crystal	symmetry	system	functional	remark	result
Co2ZrPt2	I4/mmm	-	DFT (r2SCAN)	-	total density of states (TDOS) at EF 0.579 states/eV per atom; spin polarization ratio near the Fermi energy -35.75 %; largest on-site spin moment 1.957 Bohr magnetons
cubic SrNbO3	-	-2.4% (001) biaxial strain	DFT-PBEsol	doubtful: the k-mesh, or the interpolation on it, may be too coarse	total density of states (TDOS) at EF 0.227 states/eV per atom
Au	Fm-3m	-	DFT (r2SCAN)	-	total density of states (TDOS) at EF 0.274 states/eV per atom; average Fermi velocity 14.26 10⁵ m/s
Cs2CuInCl6	Fm-3m	-	DFT-PBEsol	-	total density of states (TDOS) at EF 0.094 states/eV per atom